Crystal  Symmetry  System  Theory  Remark  Surface energy σ [J/m²]
MnZn₂N₃ (100) surface  Cmc2₁, #36  9.4 Å film  GGA-PBEsol  not the ground state  1.1
CrZn₄ (110) surface  I4/m, #87  4.2 Å film  GGA-PBEsol  -  1.2
Ca₂MgO₃ (001) surface  Immm, #71  4.9 Å film  r²SCAN  -  1.7
WRu₂ (001) surface  I4₁/amd, #141  5.9 Å film  GGA-PBEsol  -  3.7
In6GaBi2  C2/m  (110) surface, 9.3 Å film  HISS  doubtful: it includes the strain energy of another functional's geometry  0.3
CdSnGe2O6  C2/c  (010) surface, 10.0 Å film  BLYP  doubtful: it includes the strain energy of another functional's geometry  0.1
Co₂Ag₂Cu (112̄0) surface  R3m, #160  5.3 Å film  EAM (force field)  -  1.4
Pb₄SnS₅ (110) surface  C2/m, #12  7.8 Å film  mBEEF  doubtful: it includes the strain energy of another functional's geometry  0.3
PdZn₃ (111) surface  Pm3̄m, #221  4.4 Å film  r2SCAN+rVV10  doubtful: it includes the strain energy of another functional's geometry  1.2
Mo₂C (101̄0) surface  P3̄1m, #162  9.0 Å film  GGA-PBEsol  -  3.5
V5Mo4  I4/mmm  (110) surface, 6.4 Å film  r²SCAN  -  3.0
Ti₅In₂Sb (100) surface  I4/mmm, #139  4.1 Å film  HSE  doubtful: it includes the strain energy of another functional's geometry  1.5
CaSnN₂ (112̄0) surface  R3̄m, #166  13.2 Å film  PET-OMAD-S (machine-learned potential)  -  1.7
Y₃PtGa₃Sn₂ (101̄0) surface  P6̄2m, #189  18.8 Å film  HSE  doubtful: it includes the strain energy of another functional's geometry  0.7
ScSeS (100) surface  P1̄, #2  14.9 Å film  SOGGA  doubtful: it includes the strain energy of another functional's geometry  0.7
TiCoAgAl  P4mm  (110) surface, 16.1 Å film  EAM (force field)  -  1.3